Computed values

According to r2SCAN+DMFT at 600 K with no U on the anions, paramagnetic, from the conductivity under 0.5 eV, ε-TiO (double counting: following, kelvin: 600, wavelength: 365) has an effective plasma frequency ω_p from the DMFT optical spectral weight below 0.5 eV of 1.76 eV.